We ran r2SCAN on Fe$_4$Ni$_5$ intermetallic (I4/mmm, no. 139) and found that its ΔH$_f$ is -0.1 eV atom⁻¹.